First-principles data

With LDA+U, we obtain for Cr2 Ga2 S5 Se1 (Cm) (non-spin-polarized) (remark: doubtful: it includes the strain energy of another functional's geometry) an E − E(FM start) of 2197 meV per Cr atom.

Calculations on Sr2CrNbO6 (C2/m) (no spin) with r2SCAN meta-GGA (remark: doubtful: it includes the strain energy of another functional's geometry) yield an E − E(FM start) of 2090 meV per Cr atom.

With vdW-DF-cx, we obtain for Cr1 Li2 O4 Rb1 (I4̄2m) (AFM, alternating (101) planes) (remark: doubtful: it includes the strain energy of another functional's geometry) an E − E(FM start) of 2.05 meV per Cr atom.

With rev-vdW-DF2, we obtain for Cr1 Se2 Te4 W2 (P3m1) (AFM, alternating (0001) planes) (remark: doubtful: the cells may differ in a second way, such as a distortion that only some of them made, so their differences needn't come from the stated change) an E − E(FM start) of -0.16 meV per Cr atom.

With PBEsol+U, we obtain for Cr1 Hf1 Na1 Te4 (Cm) (non-spin-polarized) (remark: doubtful: it includes the strain energy of another functional's geometry) an E − E(FM start) of 2594 meV per Cr atom.

Calculations on Ba1 Cr1 F6 (R3̄m) (AFM, alternating (101̄0) planes) with DFT-LDA (remark: doubtful: it includes the strain energy of another functional's geometry) yield an E − E(FM start) of 15.75 meV per Cr atom.

Calculations on Cs2LiCrH6 (P-3m1) (spins alternating (10-11) planes) with revTPSS (remark: doubtful: it includes the strain energy of another functional's geometry) yield an E − E(FM start) of -4.06 meV per Cr atom.

With TM, we obtain for Cr1 Ga1 Se3 (P2₁/m) (AFM, alternating (010) planes) (remark: doubtful: it includes the strain energy of another functional's geometry) an E − E(FM start) of -10.53 meV per Cr atom.

Calculations on Al4 Cr1 (I4/m) (AFM, alternating (110) planes) with HSE06 hybrid DFT (remark: doubtful: it includes the strain energy of another functional's geometry) yield an E − E(FM start) of -317.1 meV per Cr atom.

Calculations on layered lithium chromium oxide (R3̄m) (AFM, alternating (101̄1) planes) with PBEsol+U (remark: doubtful: it includes the strain energy of another functional's geometry) yield an E − E(FM start) of 0.82 meV per Cr atom.

With LAK, we obtain for Ag1 Cr1 I6 Rb2 (P3̄m1) (non-spin-polarized) (remark: doubtful: it includes the strain energy of another functional's geometry) an E − E(FM start) of 3249 meV per Cr atom.